Computed values

Q: What does HSE06-D3(BJ)//r2SCAN+rVV10 with a CCSD(T) cluster correction give for the etch step (*NH)2(*O)SiF + HF(g) + NH3(g) → (*NH)2SiF2 + *OH + NH3(g) (HF breaking the Si-O back bond, with NH3 as the proton's relay; NH in place of two of the site's O neighbours) on α-cristobalite SiO2(101) surface with 4.9 single silanols/nm² (A_cell = 1.63 nm²) (remark: r2SCAN+rVV10 missed its lab check on barriers; a better way to the gas may need less; a higher saddle may lie on the way; a proton is already shared or passed in the adsorbed state; the products lie above the transition state; the saddle covers only a later part of the step)?
A: The overall barrier (largest rise from any state to a later one, desorption included) is 1.68 eV.

Q: What does BEEF-vdW on rescaled rev-vdW-DF2 geometries give for B diffusion into the Rh(100) surface (1.7 B/nm², most stable site at depth ≤ 2.15 Å → most stable site at 2.15–4.3 Å depth) (remark: not checked against measurements)?
A: The overall barrier (without zero-point energy) is 1.87 eV.

Task: estimate the r2SCAN+rVV10 result for the ligand transfer Cl* + Zn(CH3)2 → CH3* + ZnCl(CH3), which hands CH3 to a top Hf atom (originally bonded to 4 O and 3 Cl) on Cl-covered monoclinic HfO2(-111), 9.2 Cl atoms/nm² (1.31 nm² slab cell) (remark: this method missed its lab check on barriers; includes the strain of a crowded layer; the product has a lower form).
Answer: overall barrier (largest rise from any state to a later one, desorption included) 1.84 eV